Calculated properties

Within r2SCAN, CuWS$_{4}$ (P-1) is found to have a formation energy of -0.35 eV/atom.

ScMnCo (Amm2) was studied in optB88-vdW (remark: doubtful: it includes the strain energy of another functional's geometry), where its formation energy equals -0.33 eV/atom.

Within PBE+U, Ag$_{2}$Co$_{2}$Ge$_{2}$O$_{7}$ (Ama2) is found to have a formation energy of -1.43 eV/atom.

Hf3Zr3RuN7 (I4mm) was studied in PBE, where its formation energy equals -1.44 eV/atom.

TiHf2VO8 (P2) was studied in PBEsol, where its formation energy equals -3.17 eV/atom.

Within WC, Pb$_{2}$YInSe$_{5}$ (Cmc2$_{1}$) (remark: doubtful: it includes the strain energy of another functional's geometry) is found to have a formation energy of -0.90 eV/atom.

Within SevenNet-l3i5 (machine-learned potential), Ta$_{5}$NbN$_{6}$ (P-62m) is found to have a formation energy of -1.19 eV/atom.

Within PBEsol, YFe2Si2 (I4/mmm) is found to have a formation energy of -0.76 eV/atom.

CrPtSe$_{2}$ (P-3m1) was studied in PBE, where its formation energy equals -0.15 eV/atom.

FeCoPtNi (Pmm2) was studied in PET-OMat-S (machine-learned potential), where its formation energy equals -0.08 eV/atom.

Within PET-OMAD-S (machine-learned potential), SnSi$_{2}$C$_{3}$ (Cmc2$_{1}$) is found to have a formation energy of 0.10 eV/atom.

Within MACE-MPA-0 (machine-learned potential), 15R-ZnS (R3m) is found to have a formation energy of -0.82 eV/atom. As measured, ZnS (sphalerite, F-43m) has a formation enthalpy of -205.98 kJ/mol (298.15 K).

Within PBE+U, Li$_{2}$CoGaF$_{7}$ (Imma) is found to have a formation energy of -2.81 eV/atom.

Within PBE, Li$_{2}$Ag (P6/mmm) is found to have a formation energy of -0.18 eV/atom.

CuO (P42/mmc) was studied in r2SCAN (remark: doubtful: it includes the strain energy of another functional's geometry), where its formation energy equals -0.66 eV/atom. When CuO (monoclinic, C2/c) is measured, the formation enthalpy is -157.3 kJ/mol.

Within r2SCAN, ScI$_{2}$ (Fm-3m) is found to have a formation energy of -1.03 eV/atom.

Within PBE+D3(BJ), WMoSe$_{3}$S (P3m1) is found to have a formation energy of -0.70 eV/atom.

Within PBE, HgSbSe$_{2}$ (P3m1) is found to have a formation energy of -0.01 eV/atom.

Within PBE, Nd$_{2}$Cr$_{17}$C$_{3}$ (R-3m) is found to have a formation energy of 0.07 eV/atom.

Within PET-OMat-S (machine-learned potential), Ge$_{3}$Si (P-4m2) is found to have a formation energy of 0.02 eV/atom.

Within optB86b-vdW, TaVP$_{2}$ (C2) (remark: doubtful: it includes the strain energy of another functional's geometry) is found to have a formation energy of -0.88 eV/atom.

Within LAK, NbReS$_{2}$Te$_{2}$ (Pmn2$_{1}$) (remark: doubtful: it includes the strain energy of another functional's geometry) is found to have a formation energy of -0.49 eV/atom.

Within PW91, Mg$_{5}$Au (R32) is found to have a formation energy of -0.21 eV/atom.

MoNbN (P3m1) was studied in PBEsol, where its formation energy equals -0.58 eV/atom.